Task: estimate the WC result for In3Pb (Pm-3m, cubic).
Answer: atomic volume 26.8 Å³/atom